Simulation summary

We ran SevenNet-l3i5 (machine-learned potential) on orthorhombic Hf2SnCaO6 (space group No. 38) and found that its lowest optical phonon at the zone centre (negative if imaginary) is 59.37 cm⁻¹.